First-principles data

fluorinated (-111)-oriented slab of monoclinic ZrO2 with 18.0 × 10¹⁴ fluorine atoms per cm², reaction Zr* + 4 F* + 2 CH3CN(g) → Zr vacancy + ZrF4(CH3CN)2(g) at a top Zr atom (originally bonded to 6 F; already out on the surface, 6.4 Å from its lattice site), with surface reconstruction, 1.33 nm² surface cell by rev-vdW-DF2//r2SCAN+rVV10 (remark: not checked against measurements; the surface has many rebuilt forms, and lower ones may exist; the surface is metastable, as it has a lower form) => ΔE_rxn per atom removed (overall reaction) 0.89 eV